Simulation summary

| Formula | Symmetry | Case | Method | Remark | Result |
|---|---|---|---|---|---|
| tetragonal LaCoGe3 (lanthanum cobalt germanide) | I4mm, no. 107 | (100) face, film 6.5 angstroms in thickness | PBEsol | - | density of states N(E) averaged over approximately EF ± 0.2 eV 0.532 states/eV per atom |
| tetragonal Ba2OTe | P4/nmm, no. 129 | Br-on-O substitution (Br_{O}), sublattice concentration 1/8 | PBEsol | - | substitution energy E_sub 2.89 eV |
| NiAu2Zn | - | (110) film, about 8 Å thick, with Pd for the outermost Au | HSE06 | - | WF 4.66 eV |
| monoclinic Sr7In3O2 (strontium indium oxide) | P2/m, no. 10 | Zn-on-In substitution (Zn_{In}) (next to 2 In and 10 Sr), sublattice concentration 1/6 | HSE06 | doubtful: it includes the strain energy of another functional's geometry | substitution energy E_sub 1.14 eV |
| orthorhombic Sr2SiO4(001) slab | Fddd, no. 70 | film 16.1 angstroms in thickness | PBEsol | - | ionization potential 5.84 eV |
| orthorhombic GeSi2 | Amm2, no. 38 | neutral Ge vacancy (V_{Ge}) (next to 1 Ge and 3 Si), in the germanium-rich limit, using a cell of 36 atoms | vdW-DF-C09 | doubtful: it includes the strain energy of another functional's geometry | formation energy E_f 3.17 eV |
| hexagonal Ca2Zn2SiGe | P-6m2, no. 187 | neutral Zn vacancy (V_{Zn}) (next to 3 Si), 24 atoms per supercell, pure elements as reference | r2SCAN+SOC | - | formation energy E_f 1.69 eV |
| tetragonal InSb2O4Br | P4/mmm, no. 123 | neutral interstitial H atom (H_{i}), 32 atoms per supercell, pure elements as reference | SevenNet-0 (machine-learned potential) | - | formation energy E_f 0.37 eV |